Calculated properties

Formula	System	Method	Remark	Result
Si(100)-(2×1), with one H on each dimer atom	reaction Si-H* + BMe3 → Si-BMe2* + CH4 (ligand exchange on a hydrogen-ended surface), 1.18 nm² cell	HSE06-D3(BJ)//r²SCAN+rVV10 with a ωB97M-V cluster correction	not checked against measurements	activation barrier (from the adsorbed state) 1.19 eV; transition-state energy (relative to the separated reactants) 0.85 eV; reverse barrier (from the adsorbed products) 1.18 eV; overall barrier (largest rise from any state to a later one, desorption included) 1.19 eV
amorphous SiO₂ with 4.1 OH/nm²	reaction O-H* + O-Cu(dmap)* → (O)2Cu* + Hdmap (later ligand exchange; following O-H* + Cu(dmap)2 → O-Cu(dmap)* + Hdmap; the grafted Cu is bonded to one O of the surface; dmap = 1-dimethylamino-2-propoxo), 1.45 nm² surface cell	RPBE//r²SCAN+rVV10	r2SCAN+rVV10 missed its lab check on barriers; may be largely strain; one patch of a glass that a learned potential made	activation barrier (largest rise from a minimum to a saddle) 0.57 eV; reverse barrier (from the adsorbed products) 0.33 eV; overall barrier (largest rise from any state to a later one, desorption included) 1.44 eV
amorphous Si3N4 with 4.3 NH2 and 4.3 NH per nm²	etch step (*N)3SiF + HCl(g) → (*N)2SiClF + *NH (HCl breaking the Si-N back bond), at the Si that starts bonded to F at 1.60, N at 1.73, N at 1.76 and N at 1.78 Å, whose 1.73 Å bond breaks, 1.16 nm² cell	r²SCAN+rVV10	this method missed its lab check on barriers; a higher saddle may lie on the way; a lower path may exist; a proton is already shared or passed in the adsorbed state; its edge-sharing tetrahedra may be unusually reactive; one patch of a glass that a learned potential made; one site of one small amorphous model; the surface is metastable, as it has a lower form	activation barrier (from the adsorbed state) 1.65 eV
anatase TiO₂(001) fluorinated with 4.7 terminal F nm⁻²	etch step HBr(g) → Br (on 1 Ti) + H (on 1 O), with the surface's Ti-F formed (HBr splitting its H-Br bond, starting over Ti and O), 1.28 nm² surface cell	HSE06-D3(BJ)//r²SCAN+rVV10	not checked against measurements; a higher saddle may lie on the way; the saddle covers only a later part of the step	activation barrier (from the adsorbed state) 0.38 eV; transition-state energy (relative to the separated reactants) 0.01 eV; overall barrier (largest rise from any state to a later one) 0.38 eV
Ge(100)-(2×1), with one F on each dimer atom	etch step (*Ge)2(*GeF)GeF + MeOH(g) → (*Ge)2(*GeF)Ge(OCH3) + HF(g) (MeOH replacing F), 1.28 nm² cell	RPBE//r²SCAN+rVV10	r2SCAN+rVV10 missed its lab check on barriers	activation barrier (from the adsorbed state) 0.47 eV; transition-state energy (relative to the separated reactants) 0.36 eV; reverse barrier (from the adsorbed products) 0.31 eV; overall barrier (largest rise from any state to a later one, desorption included) 0.47 eV
bare GaAs(110) surface	reaction AsH3(g) → AsH2* + H* (dissociative adsorption; AsH2 goes to the Ga atom and H to the As atom) at two top atoms that face each other across a trough (bare Ga and bare As), 1.35 nm² surface cell	ωB97M-V//r²SCAN+rVV10	r2SCAN+rVV10 missed its lab check on barriers	activation barrier (from the adsorbed state) 0.74 eV; transition-state energy (relative to the separated reactants) 0.07 eV; reverse barrier 0.49 eV
amorphous hydrogenated silicon with 10 at.% hydrogen content (simulated as H₁₂Si₁₀₈)	reaction Si-H + NH3 → Si-NH2 + H2 of one molecule with one Si-H bond, d(Si–H) = 1.5 Å, site selected for a low-lying TS, Si attacked (Si–H 1.50 Å, Si–Si 2.35, 2.36, 2.38 Å), H leaving (bonded to 1 Si)	rev-vdW-DF2 on r²SCAN+rVV10 geometries	barely checked against measurements; a learned potential made the glass; other bonds change too; probably about 0.2 eV too low, to judge by coupled cluster on molecules; the highest of 2 saddles; includes the molecule's move from another atom, where it may react more easily	activation barrier (from the molecule's lowest state beside the bond) 1.88 eV
amorphous Al2O3 with 7.2 F per nm²	ligand transfer F* + Si(CH3)3(NMe2) → NMe2* + SiF(CH3)3, which hands NMe2 to a top Al atom (originally bonded to 2 O and 2 F), 1.11 nm² cell	ωB97M-V//r²SCAN+rVV10	r2SCAN+rVV10 missed its lab check on barriers; a higher saddle may lie on the way; one patch of a glass that a learned potential made; the surface is metastable, as it has a lower form	activation barrier (from the adsorbed state) 1.09 eV; transition-state energy (relative to the separated reactants) -0.23 eV; reverse barrier (from the adsorbed products) 0.29 eV; overall barrier (largest rise from any state to a later one, desorption included) 1.18 eV
bare HfO₂(-111) in the monoclinic phase	reaction WF6 → WF5* + F* (dissociative adsorption), 1.31 nm² surface cell	r²SCAN+rVV10	this method missed its lab check on barriers	activation barrier (from the adsorbed state) 0.27 eV; transition-state energy (relative to the separated reactants) -2.43 eV; reverse barrier 0.33 eV
3C-SiC(001) (2×1), H-covered apart from the site	reaction AlCl3(g) → AlCl2* + Cl* (dissociative adsorption) at the two atoms of one dimer (bare Si and bare Si), 1.52 nm² surface cell	rev-vdW-DF2//r²SCAN+rVV10	r2SCAN+rVV10 missed its lab check on barriers; a higher saddle may lie on the way; the saddle covers only a later part of the step	activation barrier (from the start of the path) 0.03 eV; transition-state energy (relative to the separated reactants) -2.55 eV
(10-10) surface of GaN with one NH₂ group on each outermost gallium atom and one hydrogen atom on each outermost nitrogen atom	reaction N-H* + GaCl3 → N-GaCl2* + HCl (first ligand exchange), 0.99 nm² supercell	HSE06-D3(BJ)//r²SCAN+rVV10	r2SCAN+rVV10 missed its lab check on barriers	activation barrier (from the adsorbed state) 0.77 eV; transition-state energy (relative to the separated reactants) -1.78 eV; reverse barrier (from the adsorbed products) 1.04 eV; overall barrier (largest rise from any state to a later one, desorption included) 1.68 eV
In-adatom-stabilized clean InN(0001)-(2×2) surface	reaction N2H4(g) → N2H3* + H* (dissociative adsorption; N2H3 goes to the In rest atom and H to the In adatom) at an adatom and the nearest rest atom (bare In and bare In), 1.30 nm² surface cell	r²SCAN+rVV10	this method missed its lab check on barriers; a structure isn't fully relaxed; its electronic state is in doubt; the surface has already gained unpaired spins	activation barrier (from the adsorbed state) 1.35 eV
clean Si(001)-(2×1) under +1.5% biaxial strain	reaction Ga (adatom) + Si (top layer) → Ga (top layer) + Si (adatom) (an adatom's exchange into the top layer), 2.44 nm² surface cell	rev-vdW-DF2//r²SCAN+rVV10	not checked against measurements; a bare dimer is flat rather than buckled in some state; its electronic state is in doubt; on this stretched face a flat dimer may be lower	activation barrier (largest rise from a minimum to a saddle) 1.35 eV; reverse barrier (largest rise from a minimum to a saddle) 0.82 eV
zinc-blende-structure ZnS(110), clean	etch step CHF3(g) → CHF2 (on 1 S) + F (on 1 Zn) (CHF3 breaking its C-F bond), 1.22 nm² surface cell	rev-vdW-DF2//r²SCAN+rVV10	not checked against measurements	activation barrier (from the adsorbed state) 1.56 eV; transition-state energy (relative to the separated reactants) 1.32 eV; reverse barrier 0.98 eV; overall barrier (largest rise from any state to a later one) 1.56 eV
stepped silicon (001)-(2×1) surface, rebonded SB edge structure, all other surface sites capped by H	reaction Br* + H* → HBr(g) (recombinative desorption) at two neighbouring rebonded atoms at a step's foot (Si-Br and Ge-H), 4.73 nm² surface cell	r²SCAN+rVV10	this method missed its lab check on barriers; a lower path may exist; no saddle was found	activation barrier 2.92 eV
hydroxylated ZnO (wurtzite) (0001), 5.6 bridging OH/nm^2	reaction O-In(NMe2)2* + H2O → O-In(NMe2)(OH)* + HNMe2 (co-reactant's ligand exchange; following O-H* + In(NMe2)3 → O-In(NMe2)2* + HNMe2; the grafted In is bonded to one O and one OH of the surface), 1.08 nm² surface cell	HSE06-D3(BJ)//r²SCAN+rVV10	r2SCAN+rVV10 missed its lab check on barriers; a barrierless path may exist; the polar slab has an unscreened field; the reference surface relaxed to a lower form	activation barrier (largest rise from a minimum to a saddle) 0.18 eV; transition-state energy (relative to the separated reactants) -0.98 eV; reverse barrier (from an intermediate) 0.25 eV; overall barrier (largest rise from any state to a later one, desorption included) 1.51 eV
otherwise clean AlAs(001)-c(4×4)β	reaction C(CH3)3* → H* + CH2C(CH3)2(g) (β-hydride elimination; the group's β H atom goes to a surface As atom that is two bonds from its site) at the two atoms of one dimer (As-C(CH3)3 and bare As), dimer located midway along its block, lateral cell area 1.28 nm²	HSE06-D3(BJ)//r²SCAN+rVV10	not checked against measurements; a higher saddle may lie on the way; the saddle covers only part of the step	activation barrier 1.53 eV; reverse barrier (from the adsorbed products) 0.56 eV